First-principles data

- beta-V2O5 in P21/m, interstitial Zn: the study of a defect in HSE06 (on r²SCAN+rVV10's structures) depth of the deepest CTL from the closest band edge (HSE06 hybrid functional) 0.47 eV